Within r2SCAN, Eu2MgF6 (europium magnesium fluoride) [P-3, trigonal] is found to have a V/N of 12.9 Å³/atom.
PBr4Cl5 [P1, triclinic] was studied in r2SCAN+rVV10, where its mass density equals 2.86 g/cm3, its signed distance to the hull of all other phases (positive above) equals 24 meV per atom and its cohesive energy (E_coh) equals 2.08 eV/atom.
Within r2SCAN, CuMgVO4 (copper magnesium vanadium oxide) [Cmcm, orthorhombic] is found to have a magnetic moment of 0.00 Bohr magnetons per atom.
Within r2SCAN, MgGe(BO3)2 [P2/c, monoclinic] is found to have a V/N of 8.7 Å³/atom.